Calculated properties

LAK with a full core hole on r2SCAN geometries run on amorphous InGaZnO4 cooled from the melt at 270 K/ps, O atom (neighbours Ga at 1.87 Å (which has 4 O), Zn at 1.98 Å (4 O), Zn at 2.07 Å (4 O), In at 2.20 Å (6 O)), quenched sample no. 1, free of defects, convolved with a 1 eV broadening function, energies calibrated on the observed peak of ZnO (remark: such values missed their lab check; a learned potential made the glass) finished: O K-edge onset energy (σ = 0.25 Mb) = 532.37 eV, O K-edge XAS centroid (528–548 eV) = 538.40 eV, oxygen K-edge absorption peak energy (1st of 2 peaks) = 534.3 eV, O K-edge NEXAFS peak energy (2nd peak out of 2) = 538.2 eV